Crystal & Space group & System & Theory & Remark & Result & measured \\
\hline
BiCdS$_{2}$Cl & Pnma & - & r2SCAN & - & electronic permittivity by r2SCAN 7.33 & - \\
EuPt$_{2}$Sb & P6$_{3}$/mmc & - & r2SCAN & - & net moment 1.70 μB/atom & - \\
ZnCo2F6 & P42/mnm & - & r2SCAN+U & - & net moment 0.00 μB/atom & - \\
Cs2Co2O5 & C2/m & - & r2SCAN+U & - & energy of formation -1.17 eV/atom & - \\
Fe$_{2}$SiO$_{4}$ & Pnma & - & r2SCAN & - & energy of formation -2.01 eV/atom & formation enthalpy -1448 kJ/mol (298 K) \\
TaMn4Co10Ge5 & R-3m & - & r2SCAN & - & density 9.48 g/cm³; energy above competing phases 20 meV/atom; cohesive energy 4.65 eV/atom; states at Fermi level 0.21 per eV per atom & - \\
SrCaTiO$_{4}$ & Cmcm & - & r2SCAN & - & density 3.73 g/cm³; cohesive energy 6.16 eV/atom & - \\
Mg$_{2}$Sn & I4/mmm & - & PBE & - & density 3.87 g/cm³; cohesive energy 2.12 eV/atom; states at Fermi level 0.50 per eV per atom & Mg2Sn (cubic, Fm-3m): density 3.6 g/cm³ (298 K) \\
Cs$_{2}$CN$_{2}$ & C2/m & - & r2SCAN & - & volume 24.2 Å³/atom & - \\
CsAgFeTe$_{2}$ & I-4m2 & - & r2SCAN+rVV10 & - & bulk modulus 27 GPa & - \\
ZnSnP$_{2}$ & Pmc2$_{1}$ & - & HSE06 & - & volume 22.8 Å³/atom & - \\
Be2Os(CN)6 & P-31m & - & r2SCAN & - & density 3.48 g/cm³; energy above competing phases 408 meV/atom; cohesive energy 5.92 eV/atom & - \\
Sr(SCN)$_{2}$ & C2/c & - & r2SCAN & - & net moment 0.00 μB/atom & - \\
Sr2FeScO5 & Ima2 & - & r2SCAN+U & - & largest atomic moment 3.69 μB; magnetisation 0.00 T; lead of parallel spins over the best other order -127 meV per magnetic atom & - \\
BaRuO$_{2}$N & Imma & - & r2SCAN & - & energy of formation -1.42 eV/atom & - \\
V$_{8}$O$_{7}$F$_{2}$ & P-3m1 & - & r2SCAN+U+rVV10 & - & net moment 0.00 μB/atom & - \\
Sc$_{3}$TiFe$_{2}$Si$_{4}$ & Cm & - & r2SCAN & - & largest atomic moment 1.84 μB; magnetisation 0.00 T; size of the spin polarisation at Fermi level 0.0 % & - \\
Sm$_{2}$Zn$_{7}$As$_{7}$ & R3m & - & r2SCAN & 4f moments left out & net moment 0.00 μB/atom & - \\
KVO(BO$_{3}$) & P-6 & - & r2SCAN & - & energy of formation -2.48 eV/atom & - \\
POI3 & Pnma & - & r2SCAN+D4 & - & density 4.06 g/cm³; energy above competing phases 108 meV/atom & - \\
Li$_{2}$Ba$_{6}$Cd$_{2}$S$_{9}$ & P3m1 & - & r2SCAN+rVV10 & - & density 4.19 g/cm³; energy above competing phases 89 meV/atom; cohesive energy 4.36 eV/atom & - \\
Tl4GaCl5 & R-3m & - & PBE & - & energy of formation -0.98 eV/atom & - \\
Mn$_{2}$VO$_{4}$ & C2/m & - & r2SCAN & - & energy above competing phases 6 meV/atom & - \\
NaCaBi & F-43m & - & HSEsol & - & volume 34.2 Å³/atom & - \\
SrCu$_{2}$O$_{3}$ & Cmmm & - & HSE06 & - & largest atomic moment 0.67 μB; magnetisation 0.00 T; lead of parallel spins over the best other order -136 meV per magnetic atom & - \\
Mn$_{2}$(OH)F$_{3}$ & Pm & - & r2SCAN+U+rVV10 & - & energy of formation -2.43 eV/atom & - \\
Hf$_{5}$CrTe$_{2}$ & I4/mcm & - & r2SCAN+rVV10 & - & density 12.05 g/cm³; cohesive energy 5.64 eV/atom; states at Fermi level 0.606 per eV per atom & - \\
HfCu$_{2}$Si$_{2}$ & I4/mmm & - & r2SCAN & - & shear modulus 71 GPa; Young's modulus 186 GPa & - \\
Fe$_{2}$F$_{5}$ & C2/c & - & PBE & - & density 3.89 g/cm³; energy above competing phases -7 meV/atom; cohesive energy 4.33 eV/atom & - \\
Lu$_{6}$Co$_{6}$Ni$_{16}$Al & P3m1 & - & r2SCAN & the magnetic order is undecided & net moment 0.00 μB/atom & - \\
Sr$_{2}$MnCrO$_{6}$ & P4/mmm & - & r2SCAN+U & - & calculated band gap 0.13 eV & - \\
Ra$_{2}$GdBiO$_{6}$ & Fm-3m & compare: elements & PBEsol & - & volume in PBEsol 16.41 Å³ per atom; formation energy in PBEsol -2.426 eV per atom; largest moment on an atom in PBEsol 6.74 μB & - \\